DFT results

| Crystal | Symmetry | System | Theory | Result |
|---|---|---|---|---|
| monoclinic MgSn4PbSe6 | P2/m | - | optB88-vdW | formation enthalpy -0.68 eV/atom |
| ZnWO4 | P2/c | +1% uniaxial strain along [001] | DFT-HSE06 | calculated band gap 4.46 eV |
| cubic IrTi | Pm-3m | - | rSCAN | average DOS within approximately ±0.2 eV of the Fermi level 1.516 states/eV per atom; average electron speed at the Fermi level 3.491 10⁵ m/s |
| C5FeSe5 | C2/c | +1% biaxial strain in the (100) plane | DFT-HSE06 | calculated band gap 2.23 eV |